Computed values

Crystal; System; Method; Remark; AIM charge of the reacting Ti atom in the transition structure [e]; AIM charge of the reacting O atom in the transition structure [e]; AIM charge of the reacting N atom in the transition structure [e]; AIM charge of the reacting H atom in the transition structure [e]
bare anatase TiO2(101); reaction N2H4 → NHNH2* + H* (dissociative adsorption), 1.16 nm² cell; r2SCAN+rVV10; charges from the smooth valence density; 2.25; -1.21; -0.83; 0.60